| Crystal | Symmetry | Functional | a-axis length [angstrom] | c [angstrom] | experiment |
|---|---|---|---|---|---|
| trigonal barium nickel tantalate | P-3m1 | r2SCAN+D4 | 5.746 | 7.070 | a = 5.755, c = 7.075 Å (1:2 ordered hexagonal perovskite) |